ordered Ge0.5Si0.5O2 (space group C2), +3% isotropic strain within the (001) plane by rigid-ion Morse (force field) (remark: doubtful) → average of the two in-plane principal stresses (tension taken as positive) 3.603 GPa
Cs2SnGeBr3Cl3 (space group Pmmm), -3% biaxial strain in the (001) plane by DFT-PBEsol → average of the two in-plane principal stresses (tension taken as positive) -2.312 GPa
Au4Zn (space group R-3m), +2.4% biaxial strain in the (0001) plane by DFT-PBE → average of the two in-plane principal stresses (tension taken as positive) 1.877 GPa
CuV2O6 (space group P-1), +1.5% biaxial (010) strain at constant perpendicular cell length by DFT-PBEsol (remark: doubtful) → average of the two in-plane principal stresses (tension taken as positive) 3.206 GPa
Cs2AgSbI6 (space group P4/mmm), +3.6% isotropic strain within the (100) plane by DFT-PBEsol → average of the two in-plane principal stresses (tension taken as positive) 1.082 GPa
FeNiB2 (space group Pmn2_1), +2% biaxial (001) strain at constant perpendicular cell length by DFT-PBEsol → average of the two in-plane principal stresses (tension taken as positive) 12.56 GPa
LaRe3Si2 (space group P6/mmm), +1% biaxial strain in the (0001) plane by DFT-PBEsol → average of the two in-plane principal stresses (tension taken as positive) 3.310 GPa
Li6TeO6 (space group R-3), +3.6% biaxial strain in the (0001) plane, other dimensions held by DFT-PBE → average of the two in-plane principal stresses (tension taken as positive) 5.635 GPa
NiAg2Cu4 (space group I4mm), -4.5% isotropic strain within the (001) plane by DFT-PBEsol (remark: doubtful) → average of the two in-plane principal stresses (tension taken as positive) -3.500 GPa
ordered W0.5Mo0.5O3 (space group Pm), -1.5% isotropic strain within the (001) plane by rVV10 → average of the two in-plane principal stresses (tension taken as positive) -4.465 GPa
Na2CaSnO4 (space group C2/m), -0.8% biaxial strain in the (010) plane by DFT (LDA) → average of the two in-plane principal stresses (tension taken as positive) -1.466 GPa
CuNi3In2 (space group P-6m2), -0.5% isotropic strain within the (0001) plane by DFT-PBEsol (remark: doubtful) → average of the two in-plane principal stresses (tension taken as positive) -1.387 GPa